HfO4Zr (Pc), Au incorporated on the Hf sublattice (Au(Hf)), net spin 1 μB at charge 0 and 0 μB at charge -1; r2SCAN (remark: the host also self-traps holes; such energies were too low in their lab check); vertical photoionization energy (hole release from charge 0) 1.96 eV
diamond cubic Si (Fd-3m), defect pair of the F interstitial and a C substitutional (F(i)–C(Si)), net spin 0 μB at charge +1 and 1 μB at charge 0; HISS (remark: one charge is never the lowest (negative U); such values missed their lab check); vertical photoionization energy (electron release from charge 0) 0.39 eV; vertical emission energy if radiative (hole capture at charge 0) 1.03 eV
anatase TiO2 (I41/amd), Fe on Ti's site, net spin 4 μB at charge +2 and 3 μB at charge +1; HISS (remark: the same atoms are lower as another defect; the spin is unsure; a lower electronic state was found; the host also self-traps holes; such values missed their lab check); vertical photoionization energy (hole release from charge +2) 2.61 eV
beta-Ga2O3 (C2/m), defect pair of a vacancy on the Ga sublattice and N incorporated on the O sublattice (V(Ga)–N(O)), on the Ga site with 4 O neighbours at a mean 1.84 Å and the O site with 3 Ga neighbours at a mean 1.87 Å, net spin 2 μB at charge 0 and 1 μB at charge -1; HISS (remark: one charge is never the lowest (negative U); such values missed their lab check); vertical photoionization energy (electron release from charge -1) 3.55 eV